First-principles data

r2SCANh run on Zn16Si8O31Te in P1 finished: E_f = -2.17 eV per atom
DFT-r2SCAN run on YAlO3 in P63cm finished: calculated density = 4.66 g/cm^3, E_hull (compound itself excluded from the hull) = 98 meV atom⁻¹, cohesive energy = 6.79 eV per atom [measured: YAlO3 (perovskite, Pnma): density = 5.35 g/cm³ (from unit-cell volume)]
r2SCAN+rVV10 run on MoPd3 in R-3m finished: volume = 14.8 Å^3/atom
DFT-r2SCAN run on zinc-blende GaBi in F-43m, (331) surface finished: specific surface energy = 0.51 J/m^2
DFT-PBEsol run on Nb36MnSi23 in Pmm2 finished: net spin moment = 0.00 Bohr magnetons per atom
r2SCAN+rVV10 run on Ca16Mg7FeBi16 in P1 finished: G-modulus = 21 GPa, elastic modulus = 53 GPa
derived from HSE06, and from the study of self-trapping (r2SCAN, with the carrier's self-interaction removed), with any spin-orbit correction run on mullite-type Bi2Al4O9 finished: calculated energy gap, corrected for any spin-orbit coupling, minus the depth of the self-trapped hole (STH) state measured from the VBM = 2.16 eV
DFT-r2SCAN run on Ca5InAl5 (0001) surface in P-6m2 (remark: on the Ca side of (0001), N next to Ca, H to Al and Ca) finished: NH3 dissociation barrier relative to the adsorbed molecule at the r2SCAN level = 1.09 eV, r2SCAN E_act for surface dissociation of NH3 (gas-phase initial state) = 0.34 eV, final-state energy for NH3 dissociation onto adjacent sites (r2SCAN) = -1.06 eV, transition-state (TS) energy for NH3 splitting at the r2SCAN level = 0.339 eV
r2SCAN+rVV10 run on LaGeSbO6 in P312 finished: B_0 = 157 GPa
DFT-r2SCAN run on Nb36Ga17C18P in P-6m2 finished: volume = 14.4 Å^3/atom
r2SCAN+rVV10 run on Y3Pd5 in P-62m finished: G-modulus = 31 GPa, elastic modulus = 84 GPa
DFT-r2SCAN run on Mn10Sn3Ge3 in P-62m finished: calculated density = 7.27 g/cm^3, E_hull (compound itself excluded from the hull) = 100 meV atom⁻¹, cohesive energy = 3.39 eV per atom, Fermi-level density of states = 0.58 per eV per atom
r2SCAN+rVV10 run on K5P3O10 in C2/c finished: G-modulus = 14 GPa, elastic modulus = 37 GPa
DFT-r2SCAN run on Mn2ZnN (0 0 1) surface in Cmcm (remark: on (001), next to Mn and Zn) finished: H2O dissociation barrier relative to the adsorbed molecule at the r2SCAN level = 0.64 eV, r2SCAN E_act for surface dissociation of H2O (gas-phase initial state) = 0.19 eV, final-state energy for H2O dissociation onto adjacent sites (r2SCAN) = -1.19 eV, transition-state (TS) energy for H2O splitting at the r2SCAN level = 0.187 eV
r2SCAN+D4 run on BiAsS3 in Pnma finished: net spin moment = 0.00 Bohr magnetons per atom
DFT-r2SCAN run on Mo5B6 in Cmmm finished: crystal elongation from the Wulff construction = 1.07, ECS flatness = 1.09, weighted surface energy of the Wulff shape = 2.36 J/m^2, formation energy of a 5-nanometer particle = -0.270 eV per atom, degree of sphericity of the equilibrium crystal habit = 0.90
DFT-HSE06 run on LiGeBO4 in I-4 finished: calculated lowest direct bandgap = 7.06 eV
DFT-HSE06 run on Mg2PbSnP4 in I-4 finished: calculated lowest direct bandgap = 1.48 eV
r2SCAN+rVV10 run on TlI7 in P-1 finished: B_0 = 12 GPa
DFT-HSE06 run on monoclinic CaGa2O4 finished: E_f = -2.32 eV per atom
DFT-r2SCAN run on Hf3Si in P4_2/n, interstitial phosphorus atom finished: single-atom phosphorus binding energy in the host = 1.64 eV, ΔV_rel(P_i) = 14.4 Å³, M_tot(host cell + one P atom) − M_tot(host cell) = 0.00 μ_B
DFT-HSE06 run on ZnAl2GeN4 in I-42m finished: E_f = -0.87 eV per atom
DFT-r2SCAN run on Ca16Al24Cr3SbO64 in I-4 finished: max. atomic moment = 0.08 μ_B, μ_0M = 0.01 T, spin polarization ratio at the Fermi energy (absolute value) = 65 %, energy by which FM order is favored over the best competing order = 24 meV per magnetic atom
DFT-r2SCAN run on PtSi64 in R-3m, interstitial Cu (remark: may include the filling of a band) finished: single-atom copper binding energy in the host = -1.22 eV
DFT-r2SCAN run on Sc5Ru4Au in P4/mmm finished: calculated density = 8.15 g/cm^3, E_hull (compound itself excluded from the hull) = 5 meV atom⁻¹, cohesive energy = 5.54 eV per atom, Fermi-level density of states = 0.47 per eV per atom
DFT-PBEsol run on LuPt2Si (1 0 0) surface in Pnma finished: specific surface energy = 1.82 J/m^2
r2SCAN+rVV10 run on P2Se3 in P21/c finished: volume = 25.3 Å^3/atom
r2SCAN+U ΔSCF, scaled to measurement run on SrAl2SiO3N2 in P2_12_12_1 finished: estimated E_abs (Ce³⁺, lowest 4f→5d) = 3.69 eV
DFT-r2SCAN run on Ta6V3Ni3C2 in Imm2 finished: E_f = -0.44 eV per atom
r2SCAN+rVV10 run on In2Ga3As3S3 in Pmm2 finished: B_0 = 46 GPa
r2SCAN+rVV10 run on HgAs2O6 in P-31m finished: net spin moment = 0.00 Bohr magnetons per atom
DFT-PBEsol run on MnGa2 in P4/mmm finished: volume = 14.4 Å^3/atom